| compound | system | functional | remark | core-level Co 2p3/2 binding-energy shift (relative to Co bonded to 5 C and Co in gaseous CCTBA, after adding the adsorbate-free surface's work function) [eV] | initial-state part of the Co 2p3/2 shift (relative to Co bonded to 5 C and Co in gaseous CCTBA, after adding the adsorbate-free surface's work function) [eV] | final-state (screening) part of the Co 2p3/2 shift (relative to Co bonded to 5 C and Co in gaseous CCTBA, after adding the adsorbate-free surface's work function) [eV] |
|---|---|---|---|---|---|---|
| bare Pt(111) | Co atom (in C11H10Co2O5; bonded to 4 C, and to 2 Pt of the surface) of the adsorbed product of the step CCTBA → CO* + C11H10Co2O5* (CCTBA dissociates at its Co-C bond), coverage 0.94 per nm² | r²SCAN ΔSCF on r²SCAN+rVV10 geometries | not checked against measurements; the program warned about the relaxation's electronic state; the product may have lower forms; less sure for a transition metal in a compound | -2.20 | 0.22 | -2.42 |